{"formula": "BaPd₃Si₂", "sg": "No. 74", "xc": "r2SCAN", "net magnetic moment [μB/atom]": 0.00}
{"formula": "La₂SeS₂", "sg": "No. 62", "xc": "HSE06", "volume [Å³/atom]": 26.0}